Computed values

According to r2SCAN+rVV10, MoK$_{6}$Br$_{12}$ (R-3) has a minimum molybdenum–bromine bond distance d$_{min}$ of 2.48 Å and a minimum potassium–bromine bond distance d$_{min}$ of 3.14 Å. At the r2SCAN+rVV10 level, YSm$_{2}$K$_{3}$Se$_{6}$ (C2/m) shows a minimum yttrium–selenium bond distance d$_{min}$ of 2.89 Å, a minimum samarium–selenium bond distance d$_{min}$ of 2.93 Å and a minimum potassium–selenium bond distance d$_{min}$ of 3.27 Å. According to r2SCAN, Sr3Ag2In (P4/mmm) has a minimum strontium–silver bond distance d$_{min}$ of 3.38 Å and a minimum strontium–indium bond distance d$_{min}$ of 3.50 Å. According to r2SCAN, Fe3Pt4Cu (P4/mmm) has a minimum iron–platinum bond distance d$_{min}$ of 2.65 Å and a minimum platinum–copper bond distance d$_{min}$ of 2.66 Å. At the r2SCAN level, Cs$_{2}$RuNO$_{5}$C$_{2}$Cl$_{3}$ (P-1) shows a minimum oxygen–nitrogen bond distance d$_{min}$ of 1.15 Å, a minimum carbon–oxygen bond distance d$_{min}$ of 1.22 Å, a minimum ruthenium–nitrogen bond distance d$_{min}$ of 1.72 Å, a minimum ruthenium–chlorine bond distance d$_{min}$ of 2.38 Å and a minimum cesium–oxygen bond distance d$_{min}$ of 3.06 Å. According to r2SCAN+rVV10, RhBa$_{5}$Sb$_{2}$ (Pbam) has a minimum barium–rhodium bond distance d$_{min}$ of 2.95 Å and a minimum barium–antimony bond distance d$_{min}$ of 3.50 Å. At the r2SCAN level, SnAu$_{8}$Ag$_{2}$ (C2/m) shows a first-neighbor distance r(Au–Au) of 2.86 Å, a minimum silver–gold bond distance d$_{min}$ of 2.88 Å and a minimum gold–tin bond distance d$_{min}$ of 2.90 Å. According to r2SCAN, SrSiP$_{2}$ (C2/c) has a minimum silicon–phosphorus bond distance d$_{min}$ of 2.23 Å and a minimum strontium–phosphorus bond distance d$_{min}$ of 3.02 Å. At the r2SCAN+rVV10 level, K$_{3}$H$_{2}$Cl (P-3m1) shows a minimum potassium–hydrogen bond distance d$_{min}$ of 2.86 Å and a minimum potassium–chlorine bond distance d$_{min}$ of 3.07 Å. According to r2SCAN+rVV10, OsBrCl$_{4}$ (P-1) has a minimum osmium–chlorine bond distance d$_{min}$ of 2.24 Å and a minimum osmium–bromine bond distance d$_{min}$ of 2.37 Å. At the r2SCAN level, Al$_{2}$Ge$_{2}$O$_{7}$ (C2/m) shows a minimum germanium–oxygen bond distance d$_{min}$ of 1.69 Å and a minimum aluminum–oxygen bond distance d$_{min}$ of 1.87 Å. At the r2SCAN level, VCuGa (I4mm) shows a minimum copper–gallium bond distance d$_{min}$ of 2.61 Å and a first-neighbor distance r(V–V) of 2.64 Å. According to r2SCAN+rVV10, Y8SbTe4Se3 (R-3m) has a minimum yttrium–selenium bond distance d$_{min}$ of 2.86 Å, a minimum yttrium–antimony bond distance d$_{min}$ of 2.96 Å and a minimum yttrium–tellurium bond distance d$_{min}$ of 3.06 Å. At the r2SCAN+U level, PuTl$_{3}$F$_{7}$ (Cm) shows a minimum plutonium–fluorine bond distance d$_{min}$ of 2.18 Å and a minimum thallium–fluorine bond distance d$_{min}$ of 2.53 Å. At the r2SCAN level, GaYBa$_{2}$O$_{5}$ (P2$_{1}$/c) shows a minimum gallium–oxygen bond distance d$_{min}$ of 1.84 Å, a minimum yttrium–oxygen bond distance d$_{min}$ of 2.18 Å and a minimum barium–oxygen bond distance d$_{min}$ of 2.64 Å. At the r2SCAN level, ZnSrBa$_{2}$ (P4mm) shows a minimum strontium–zinc bond distance d$_{min}$ of 3.39 Å, a minimum barium–zinc bond distance d$_{min}$ of 3.53 Å and a first-neighbor distance r(Ba–Ba) of 4.11 Å. According to r2SCAN+rVV10, Rb3Y2BiSe6 (C2/m) has a minimum yttrium–selenium bond distance d$_{min}$ of 2.89 Å, a minimum bismuth–selenium bond distance d$_{min}$ of 2.95 Å and a minimum rubidium–selenium bond distance d$_{min}$ of 3.37 Å. According to r2SCAN, hexagonal chromium disilicide has a minimum chromium–silicon bond distance d$_{min}$ of 2.45 Å and a first-neighbor distance r(Si–Si) of 2.45 Å. At the r2SCAN level, Ba6Mg5In (Immm) shows a minimum barium–indium bond distance d$_{min}$ of 3.69 Å and a minimum barium–magnesium bond distance d$_{min}$ of 3.75 Å. According to r2SCAN+rVV10, NpTe (neptunium monotelluride) (Fm-3m) has a minimum neptunium–tellurium bond distance d$_{min}$ of 3.14 Å. According to r2SCAN+rVV10, CsPbNbS4 (P21/m) has a minimum niobium–sulfur bond distance d$_{min}$ of 2.27 Å, a minimum lead–sulfur bond distance d$_{min}$ of 2.92 Å and a minimum cesium–sulfur bond distance d$_{min}$ of 3.46 Å. At the r2SCAN+U+rVV10 level, VIn$_{2}$Cl$_{2}$F$_{2}$ (C2/m) shows a minimum vanadium–fluorine bond distance d$_{min}$ of 2.08 Å, a minimum indium–fluorine bond distance d$_{min}$ of 2.45 Å and a minimum vanadium–chlorine bond distance d$_{min}$ of 2.49 Å. At the r2SCAN level, In$_{3}$Rh$_{4}$Li (I4/mmm) shows a minimum rhodium–indium bond distance d$_{min}$ of 2.70 Å and a minimum lithium–rhodium bond distance d$_{min}$ of 2.72 Å. According to r2SCAN+U, LiPuF4 (I41/a) has a minimum lithium–fluorine bond distance d$_{min}$ of 1.90 Å and a minimum plutonium–fluorine bond distance d$_{min}$ of 2.37 Å.